DFT-PBEsol run on Cu2ZnGeS2Te2 (Fmm2), In substituting for Ge, 1 in 4 finished: density of states within about 0.4 eV of the Fermi level = 0.198 states/eV per atom
DFT-r2SCAN run on Ba2SnBiO6 (Fm-3m), Pb-for-Bi substitution (Pb_Bi), 1 in every 4 substituted finished: density of states within about 0.4 eV of the Fermi level = 0.088 states/eV per atom
HISS run on Y5Si3 (Fmmm) finished: density of states within about 0.4 eV of the Fermi level = 0.732 states/eV per atom
AM05 run on NiAs-type TiSe, Mo-for-Ti substitution (Mo_Ti), 1 in every 18 substituted finished: density of states within about 0.4 eV of the Fermi level = 0.721 states/eV per atom